First-principles data

| Formula | Symmetry | Theory | Result |
|---|---|---|---|
| Ge₄As₂Te₇ | #166 | HSE | theoretical energy band gap 0.32 eV |
| V₂O₄F | #15 | r²SCAN | net magnetization 0.14 Bohr magnetons per atom |